Simulation summary

platinum diantimonide [Pa-3, no. 205], with the lattice vectors of AuSb2 / PBE / avg. NN distance r_NN 2.813 Å / mean distance between the platinum site and the 6 closest atoms 2.813 Å
MnCuTe2 [P-3m1, no. 164], under +3% shear between [11-20] and [0001] / PBE / avg. NN distance r_NN 2.775 Å / minimum first-shell coordination distance d_min of Cu 2.765 Å / maximum first-shell Cu–neighbour separation r_max 2.964 Å
ScBCO, sheet, on the lattice of InBCO / PBEsol / avg. NN distance r_NN 1.820 Å / thickness d from the bottommost to the topmost atom 3.063 Å / mean distance between the scandium site and the 4 closest atoms 1.987 Å
NiPd3Ge4 [Pm, no. 6], (001)-plane biaxial strain: +2.4%, cell clamped out of plane / PBEsol / avg. NN distance r_NN 2.464 Å / minimum first-shell coordination distance d_min of Pd 2.445 Å / maximum first-shell Pd–neighbour separation r_max 2.998 Å
NbSSe, 2D slab / PBE / avg. NN distance r_NN 2.524 Å / thickness d from the bottommost to the topmost atom 3.233 Å / unit-cell edge length a 3.410 Å / mean distance between the niobium site and the 6 closest atoms 2.549 Å
TiSn3S5Se3 [P3m1], +2.4% uniaxial strain along [1-100], other dimensions held / PBE+D3(BJ) (remark: doubtful: the cells may differ in a second way, such as a distortion that only some of them made, so their differences needn't come from the stated change) / avg. NN distance r_NN 2.575 Å
cassiterite (tin dioxide), under +0.75% shear between [100] and [001] / PBE / avg. NN distance r_NN 2.087 Å / minimum first-shell coordination distance d_min of Sn 2.087 Å / maximum first-shell Sn–neighbour separation r_max 2.094 Å
silver plumbite [C2/c, no. 15], uniaxial [100] strain of -3%, laterally clamped / PBE / avg. NN distance r_NN 2.126 Å / minimum first-shell coordination distance d_min of Pb 2.267 Å / maximum first-shell Pb–neighbour separation r_max 2.464 Å